| Formula | Space group | Theory | Result |
|---|---|---|---|
| Sr3Au9Sn2 | Immm | r2SCAN | Sr-4d N(E<sub>F</sub>) per eV per Sr atom 0.30; Au-5d N(E<sub>F</sub>) per eV per Au atom 0.063; Sn-5s N(E<sub>F</sub>) per eV per Sn atom 0.067; Sn-5p N(E<sub>F</sub>) per eV per Sn atom 0.48 |
| Ba2FeIrO6 | P-3m1 | r²SCAN+U | E<sub>form</sub> -2.1 eV per atom |
| VAsO2Cl | P21/m | r²SCAN+U | m<sub>e</sub>* 1.60 m_0 |
| orthorhombic Br3 Cd1 In1 | Pnma, no. 62 | r²SCAN + spin-orbit coupling | valence-band spin splitting 0.00 meV; k-linear spin-splitting coefficient of the valence band 0.00 eV Å; conduction-band spin splitting 0.00 meV; conduction-band spin-splitting coefficient α 0.00 eV Å |
| orthorhombic Al1 Fe1 Zr1 | Amm2, no. 38 | r2SCAN | Zr-4d N(E<sub>F</sub>) per eV per Zr atom 0.89; Fe-3d N(E<sub>F</sub>) per eV per Fe atom 0.60; Al-3p N(E<sub>F</sub>) per eV per Al atom 0.22 |
| monoclinic Ce2 Li1 O6 Ti1 | P2<sub>1</sub>/c, no. 14 | r²SCAN+U | energy above the convex hull 46 meV per atom; mass density 6.05 g/cc |
| tetragonal Ag3 Br4 Na1 | I-42m, no. 121 | r²SCAN+rVV10 | n(Ag 4d) per atom summed over filled states 9.9; centre of gravity of the occupied Ag 4d states with respect to the top of the valence band -2.19 eV; n(Br 4p) per atom summed over filled states 5.6; centre of gravity of the occupied Br 4p states with respect to the top of the valence band -2.58 eV |
| triclinic C<sub>18</sub>H<sub>24</sub>CdN<sub>10</sub>O<sub>6</sub> | P-1, no. 2 | r²SCAN+rVV10 | ∂E<sub>g</sub>/∂p -112 meV/GPa; calculated derivative of the band gap with respect to ln V 1.84 eV; calculated volume deformation potential of the minimum direct band gap 1.65 eV; modulus of hydrostatic compression 16.4 GPa |
| tetragonal Ir4 Pt5 Rh4 | I4/m, no. 87 | r2SCAN | d<sub>NN</sub>(Ir–Ir) 2.68 Å; d<sub>NN</sub>(Rh–Rh) 2.68 Å; minimum rhodium–platinum bond distance d<sub>min</sub> 2.69 Å; d<sub>NN</sub>(Pt–Pt) 2.75 Å |
| triclinic C<sub>10</sub>H<sub>17</sub>N<sub>3</sub>O<sub>5</sub> | P-1, no. 2 | r²SCAN+rVV10 | m<sub>e</sub>* 9.60 m_0 |
| hexagonal Ag4 Al1 Ba1 | P-6m2, no. 187 | r2SCAN | DOS at the Fermi level 0.48 per eV per atom |
| orthorhombic Co3 Ni3 Ti2 | Pmmm, no. 47 | r2SCAN | bare Drude plasma energy 3.32 eV; minimum principal-axis bare plasma energy ħω_p,min 3.19 eV; ħω of the lowest plasmon 13.32 eV; solar absorptance of an opaque sample 38 %; visible light transmission (VLT) through a 10 nm film 9 %; hyperbolic bandwidth 0.00 eV |